{"formula": "Sr4CaO5", "sg": "R-3m", "xc": "r2SCAN+U, scaled to measurement", "Mn²⁺ luminescence energy from r2SCAN+U [eV]": 2.09}
{"formula": "V₃AsO", "sg": "Cmcm, orthorhombic", "case": "(110) facet", "xc": "r2SCAN", "work function φ [eV]": 3.64}